Simulation summary

## single W adatom on the Mo_0.75Ge_0.25 top layer of Mo(110)
transition-state theory on r2SCAN+rVV10 results
remark: not checked against measurements; the added element's arrangement is assumed; the prefactor is assumed, and may be tenfold off
site-exchange rate per path with a top-layer atom, 25 °C: 160000 s⁻¹
site-exchange rate per path with a top-layer atom, 100 °C: 4.3e+06 s⁻¹
site-exchange rate per path with a top-layer atom, 250 °C: 1.8e+08 s⁻¹
site-exchange rate per path with a top-layer atom, 400 °C: 1.4e+09 s⁻¹